Calculated properties

## LaCoCuAl5 (Imm2, orthorhombic)
r2SCAN meta-GGA results
plasma energy: 4.35 eV
Fermi-surface rms average of v_F: 5.85 ×10⁵ m/s
figure of merit ρ_0λ: 16.2 ×10⁻¹⁶ Ω m²
minimum plasma frequency: 3.92 eV
maximum plasma frequency: 4.68 eV
ρ_0λ along the best axis: 13.3 ×10⁻¹⁶ Ω m²

## Pd5PtAl6 (Immm, orthorhombic)
r2SCAN meta-GGA results
worst-axis resistivity scaling figure of merit ρ_0 × λ: 10.5 ×10⁻¹⁶ Ω m²

## CsCuBrF2 (Cmcm, orthorhombic)
r2SCAN+U results
volume: 21.8 Å³ per atom

## Rb2NaYCl6 (P21/c)
r2SCAN+rVV10 results
calculated direct gap E_g^dir: 5.81 eV